{"compound": "amorphous SiO2 film surface with an areal OH density of 4.1/nm²", "system": "RuO4 adsorbed on a full inhibitor layer of CF3COOH (bound by CF3COOH + OH* → C2O2F3* + H2O; 3.4 per nm²), less one molecule per cell,, 1.45 nm² cell, gas at 10 Pa", "method": "transition-state theory on rev-vdW-DF2//r2SCAN+rVV10", "remark": "not checked against measurements; one patch of a glass that a learned potential made; the slab has a lower form; with estimated vibrations", "lg θeq for molecular adsorption at 250 °C, with no reactions considered": -8.6}